Computed values

Q: What does HSE06 give for the point defect Zr_Ti in tetragonal TiGaAl in I41/amd (1 in 8)?
A: The substitution energy is -0.2 eV.

Q: What does r²SCAN give for the point defect Ga_Zn in rhombohedral Sc4Ir2PdZn in R-3m (1 in 4)?
A: The substitution energy is -0.2 eV.